Crystal & Space group & System & Method & Remark & Result \\
\hline
Ta$_2$O$_3$(TeO$_3$)$_2$ & P2$_1$/c, No. 14 & Tb substituting for Te, Wyck. 4e, frac. coords [0.46, 0.06, 0.83] & r2SCAN with HSE06 band edges & - & emission width at 300 K (electron capture at charge 0) 0.82 eV \\
double perovskite lanthanum magnesium titanate & - & La-on-Mg antisite, at the defect's most favorable μ limit & r2SCAN with HSE06 band edges & further charges may be stable & formation energy with Fermi level in mid gap 1.02 eV \\
ordered Sr$_{0.5}$Ca$_{0.5}$GaN (001) & P4mm, No. 99 & terminated by Ca over N and, on the other side, terminated by Sr over N & r2SCAN & - & mean surface energy 0.77 J/m²; mean tensile surface stress averaged over directions 2.3 N/m \\
CaV$_{1.25}$Al$_{0.75}$O$_4$ & Pnma, No. 62 & chemically disordered alloy & HSE06 & - & calculated band gap 2.8 eV \\
magnesite (magnesium carbonate) & - & hole trapped by its own lattice distortion & r2SCAN & - & trapping energy 0.87 eV; level above valence band 2.18 eV; distortion energy 1.31 eV; hopping barrier 0.26 eV \\
Ca2TiO4 & Fddd & (111) surface, ending in Ca over O & r2SCAN & - & surface energy 0.7 J/m² \\
Ba$_3$P$_6$O$_6$N$_8$ & P$\bar{3}$, No. 147 & C substituting for N, 2d (1/3, 2/3, z) with z = 0.57 & r2SCAN with HSE06 band edges & further charges may be stable & unpaired electrons (charge 0) 1; unpaired electrons (charge -1) 0.00 \\
In$_3$AsSe$_6$ & P$\bar{1}$, No. 2 & F substituting for Se, crystallographic site 2i, (x, y, z) = (0.26, 0.95, 0.09) & HSE06 & - & transition level above valence band (+1/-1) 1.11 eV; transition level below conduction band (+1/-1) 0.30 eV \\
Cu$_3$TaTe$_3$Se (11$\bar{2}$0) & R3m, No. 160 & terminated by Te over half a plane of Cu and CuTaTeSe & r2SCAN+rVV10 & - & surface energy 0.7 J/m² \\
Sb$_2$AsS$_2$ & C2/m, No. 12 & F substituting for S, crystallographic site 4i, (x, y, z) = (0.4, 0, 0.07) & r2SCAN+rVV10 with HSE06 band edges & further charges may be stable & transition level above valence band (+1/0) 0.64 eV; transition level below conduction band (+1/0) 0.00 eV \\
La2O3 & P-3m1 & Ru migration by the interstitial mechanism, hexagonal, charge +1, unpaired electrons: 1 & HSE06 & - & migration barrier (within the (0 0 1) plane) 1.94 eV \\
MoRu6Al5 & Immm & (011) surface, ending in half a plane of Ru over Al, Ru, Al, Ru and Mo & r2SCAN & - & work function 4.2 eV \\